Calculations on Ag2PdCl4 [Cmce] with r2SCAN yield a theoretical smallest valence-to-conduction band separation at the same k-point of 1.27 eV.
Calculations on Sr3Fe2O5Br2 [I4/mmm] with HSE06 yield a theoretical smallest valence-to-conduction band separation at the same k-point of 3.70 eV.
With HSE06, we obtain for S2BrCl [P1, No. 1] a theoretical smallest valence-to-conduction band separation at the same k-point of 2.97 eV and a theoretical SOC-corrected band gap of 2.95 eV.
Calculations on ReAlGe [I4mm] with HSE06 yield a theoretical smallest valence-to-conduction band separation at the same k-point of 1.13 eV, a theoretical SOC-corrected band gap of 0.43 eV and a theoretical direct gap Eg,dir with spin-orbit coupling included of 0.74 eV.
With HSE06, we obtain for CdSb2S4 [C2/m, No. 12] a theoretical smallest valence-to-conduction band separation at the same k-point of 2.11 eV, a theoretical SOC-corrected band gap of 1.87 eV and a theoretical direct gap Eg,dir with spin-orbit coupling included of 2.08 eV.
Calculations on beta-Hg2MoO4 [P21/c, No. 14] with HSE06 yield a theoretical smallest valence-to-conduction band separation at the same k-point of 2.73 eV, a theoretical SOC-corrected band gap of 2.72 eV and a theoretical direct gap Eg,dir with spin-orbit coupling included of 2.72 eV.
Calculations on NaMnP2O7 [P21, No. 4] with HSE06 yield a theoretical smallest valence-to-conduction band separation at the same k-point of 3.23 eV.
With HSE06, we obtain for Pr6Si4S17 [P-1, No. 2] (remark: 4f levels left out) a theoretical smallest valence-to-conduction band separation at the same k-point of 3.50 eV.
With r2SCAN, we obtain for K3CmF8 [I4/mmm, No. 139] a theoretical smallest valence-to-conduction band separation at the same k-point of 0.21 eV.
With HSE06, we obtain for Fr2NaTiF6 [C2/m, No. 12] a theoretical smallest valence-to-conduction band separation at the same k-point of 3.22 eV and a theoretical SOC-corrected band gap of 3.22 eV.
With HSE06, we obtain for zincochromite (ZnCr2O4) a theoretical smallest valence-to-conduction band separation at the same k-point of 4.59 eV.
With r2SCAN+rVV10, we obtain for C14H14Cl2CuN2O2 [P-1, No. 2] a theoretical smallest valence-to-conduction band separation at the same k-point of 1.53 eV.
Calculations on CsLiFe2I8 [P-3, No. 147] with HSE06 yield a theoretical smallest valence-to-conduction band separation at the same k-point of 2.28 eV and a theoretical SOC-corrected band gap of 2.08 eV.
Calculations on AuRu(SO4)2 [P-1, No. 2] with HSE06 yield a theoretical smallest valence-to-conduction band separation at the same k-point of 2.39 eV.
With HSE06, we obtain for RbFe2S3 [Cmcm, No. 63] a theoretical smallest valence-to-conduction band separation at the same k-point of 2.48 eV.
With HSE06, we obtain for AgRhS2 [R3m] a theoretical smallest valence-to-conduction band separation at the same k-point of 1.81 eV and a theoretical SOC-corrected band gap of 1.59 eV.